{"compound": "LaInO₃(100) on Ge(110)", "method": "r2SCAN+rVV10", "interface separation energy [J/m²]": 1.49, "d_min (film–substrate) [Å]": 1.85, "dipole potential step across the interface [eV]": -0.607}
{"compound": "Sc₃InN(100) on cubic TaN(100)", "method": "r2SCAN+rVV10", "interface separation energy [J/m²]": 4.06, "d_min (film–substrate) [Å]": 2.13, "ΔΦ (film relative to the substrate) [eV]": 0.263}
{"compound": "Pm-3m PrMg(110) on Ia-3 La2O3(110)", "method": "r2SCAN+rVV10", "remark": "this method failed a lab check: work of separation", "interface separation energy [J/m²]": 1.34}
{"compound": "Pd(111) on TiO2-ended SrTiO3(001) (cubic perovskite structure)", "method": "r2SCAN+rVV10", "remark": "this method failed a lab check: a work of adhesion's change between two substrates", "work of interfacial separation per unit area [J/m²]": 1.35, "work of adhesion (capped at twice the metal surface energy) [J/m²]": 1.35, "contact angle (CA) [deg]": 107}
{"compound": "F-43m AlAs(110) on Pnnm RuSb2(110)", "method": "r2SCAN+rVV10", "interface separation energy [J/m²]": 0.797, "d_min (film–substrate) [Å]": 2.63, "dipole potential step across the interface [eV]": 0.147}
{"compound": "PdS₂(001) on BaWO₄(001)", "method": "r2SCAN+rVV10", "interface separation energy [J/m²]": 0.441, "d_min (film–substrate) [Å]": 2.83, "dipole potential step across the interface [eV]": 0.150}
{"compound": "AlB2-type YSi₂(101̄0) on AlInAs₂(100) [zincblende (110)]", "method": "r2SCAN+rVV10", "remark": "this method failed a lab check: work of separation", "interface separation energy [J/m²]": 0.899}
{"compound": "Al(100) on Ag₂ZnSnS₄(001)", "method": "r2SCAN+rVV10", "remark": "this method failed a lab check: work of separation", "interface separation energy [J/m²]": 1.05}